First-principles data

Calculations on monoclinic Ba2NRh2Sn2 (C2/m) with DFT-r2SCAN yield a volume-normalized absorption cross section of a small nanosphere in water (400–700 nm) of 21 μm²/μm³ and a volume-normalized absorption cross section of a small nanosphere in water (700–1350 nm) of 7.9 μm²/μm³.
Calculations on monoclinic BaCoF5 (C2/m) with r2SCAN+U yield an average QTAIM atomic volume of Ba of 22.4 Å^3, an average QTAIM atomic volume of Co of 7.3 Å^3 and an average QTAIM atomic volume of F of 13.3 Å^3.
With r2SCAN+U, we obtain for orthorhombic MnNaO4V (Cmcm) a heat of formation of -2.32 eV atom⁻¹.
With r2SCAN with spin–orbit coupling, we obtain for monoclinic Ca2N2O11Ti6 (Cm) a SOC-induced valence-band spin splitting of 8 meV and a spin splitting of the conduction band of 0.00 meV.
With r2SCAN+rVV10, we obtain for trigonal AgCl6RbTc (P-31c) an electron effective mass m* of 10.00 m_e.
With DFT-r2SCAN, we obtain for orthorhombic As2Zr3 (Pnma) an unscreened Drude plasma energy of 2.12 eV, a minimum unscreened plasma energy over polarizations of 1.76 eV, a ħω of the lowest plasmon of 18.66 eV, a solar absorptivity of the opaque material of 48 %, a daylight transmittance of a 10 nm film of 31 % and a hyperbolic window width of 0.00 eV.
Calculations on orthorhombic Co2MoRu (Pmm2) with DFT-r2SCAN yield a mean atomic volume of 12.5 Å3/atom.
With DFT-r2SCAN, we obtain for monoclinic EuKO3Pd (C2/m) a single-crystal elastic constant C11 of 209 GPa, a single-crystal elastic constant C12 of 67.5 GPa, a single-crystal elastic constant C13 of 39.3 GPa, a single-crystal elastic constant C22 of 266 GPa, a single-crystal elastic constant C23 of 34.9 GPa and a single-crystal elastic constant C33 of 86.7 GPa.
Calculations on C6H4AgNO2 (P21/c) with r2SCAN+rVV10 yield a shortest C–H distance of 1.08 angstrom, a shortest C–O distance of 1.24 angstrom, a shortest C–N distance of 1.34 angstrom, a shortest C–C bond length of 1.38 angstrom and a shortest Ag–N distance of 2.13 angstrom.
With DFT-r2SCAN, we obtain for tetragonal CSe4Y5 (I4/m) an unscreened Drude plasma energy of 4.40 eV, a minimum unscreened plasma energy over polarizations of 4.13 eV, a ħω of the lowest plasmon of 1.90 eV, a transparency bandwidth above the plasmon resonance of 0.00 eV, a solar absorptivity of the opaque material of 56 % and a daylight transmittance of a 10 nm film of 77 %.
Calculations on Ba12Pd6Bi (Im-3) with DFT-r2SCAN yield a N(EF) including spin-orbit coupling of 0.64 per eV per atom.
Calculations on tetragonal InTi3 (I4/mmm) with DFT-r2SCAN yield a calculated electronic band gap of 0.00 eV.